First-principles data

Calculations on B2H6 adsorbed on amorphous SiO2 with 4.1 Si-CH3 per nm² (coverage 0.69 per nm², intact) with r2SCAN+rVV10 (remark: one small patch, and a learned potential made the glass) yield a Bader charge on the adsorbate (net, positive for electron loss) of 0.00 e and a vacuum-level change caused by the adsorbate of 0.02 eV.
Calculations on an O atom (bonded to 3 In and 1 Zn; 3.24 Å from the defect) at an O vacancy (charge 0; the missing O was bonded to 1 In, 1 Ga and 2 Zn; nearest metals In at 1.7 Å, Zn at 1.9 Å, Zn at 2.1 Å, Ga at 2.6 Å and In at 3.3 Å) in non-crystalline InGaZnO4 with LAK on r2SCAN geometries (remark: such values missed their lab check; a learned potential made the glass) yield a nuclear quadrupole coupling constant C_Q of ¹⁷O of -1.96 MHz.
Calculations on the (-101) twin boundary in monoclinic HfO2 with DFT-HSE06 (remark: from thin grains and few k-points, so it can be tenths of an eV off) yield a theoretical band gap of 5.65 eV, a position of the highest occupied level relative to the bulk valence band edge of 0.06 eV and a lowest unoccupied level relative to the bulk CBM of 0.03 eV.